Calculated properties

Co2Ni8Ir in C2/m by r²SCAN -> elastic modulus c11 380 GPa, elastic modulus c12 189 GPa, elastic modulus c13 116 GPa, elastic modulus c22 304 GPa, elastic modulus c23 201 GPa, elastic modulus c33 375 GPa
Ba2PdAs2 in C2/m by r²SCAN+rVV10 -> mean Bader atomic volume of barium 27.7 Å³, mean Bader atomic volume of palladium 24.2 Å³, mean Bader atomic volume of arsenic 31.6 Å³
Ca2PuZrN4 in P2/m by r²SCAN -> d_NN(Zr–N) 2.27 Å, d_NN(Pu–N) 2.34 Å, d_NN(Ca–N) 2.50 Å
Am6ZrO12 in R-3 by r²SCAN -> calculated electronic band gap 0.00 eV
AsPS3 in Ima2 by r²SCAN+SOC -> VB spin splitting 0.00 meV, valence-band spin-splitting coefficient α 0.08 eV Å, magnitude of the conduction-band spin splitting 0.00 meV, conduction-band spin-splitting constant α 0.10 eV Å
CuHg2GaS4 in I-4 by r²SCAN shifted to the HSE06 gap -> calculated blueshift of the absorption onset from the bandgap 0.01 eV, E_onset (direct absorption, α = 10/μm) 2.31 eV, optical absorption coefficient for vertical transitions at a wavelength of 589 nm 8.9 per μm, ideal solar conversion efficiency of a 0.5 micron thick PV cell without phonon-assisted absorption 30.8 %
AgGa5Al4 in C2/m by r²SCAN -> CIE 1976 lightness 91, colour parameter a* 0.00, b* -1, C* value in CIELAB color space 1
Ca2IrCuGa in Imm2 by r²SCAN -> N(E_F) including spin-orbit coupling 0.42 per eV per atom
Pd15Cu4Au in P4/mmm by r²SCAN -> ρλ along the worst axis 8.13 ×10⁻¹⁶ Ω m²
Pd8AuGa2 in Immm by r²SCAN -> Re(ε) at 633 nm -9.0, imaginary dielectric function ε_2(633 nm) 21
Cs4Y3ScSe8 in R-3m by HSE -> calculated electronic band gap 2.48 eV
Hf2ZrSn in Cmcm by r²SCAN -> elastic modulus c44 46.6 GPa, elastic modulus c55 103 GPa, elastic modulus c66 48.0 GPa
MgAgGa4 in F-43m by r²SCAN -> formation enthalpy 0.10 eV/atom
HgOsCl6 in C2/c by r²SCAN+rVV10 -> conduction-band effective mass 22.00 m_0
ZrPtCuSi2 in I-4m2 by r²SCAN (remark: metallic, and in good metals electrons carry most of the heat) -> ratio of bulk to shear moduli (K/G) 2.24, longitudinal elastic wave velocity (v_l) 5.65 km/s, transverse sound velocity 2.99 km/s, average sound velocity 3.34 km/s, characteristic Debye temperature Θ 403 K, minimal lattice thermal conductivity (k_min) 1.1 W/(m·K)
Sr3AgAl3Ge2 in P-62m by r²SCAN -> formation enthalpy -0.44 eV/atom